compound  space group  system  functional  surface energy γ [J/m²]
HoPdIn  P-62m  (30-32) surface  DFT (r2SCAN)  1.21
trigonal Hf$_{5}$Sr$_{24}$SiO$_{36}$(01-11)  #147  -  DFT (r2SCAN)  0.94
TaW4  R-3m  (0001) surface  DFT (r2SCAN)  3.65
L12 AlPt$_{3}$(110)  -  -  DFT (r2SCAN)  1.98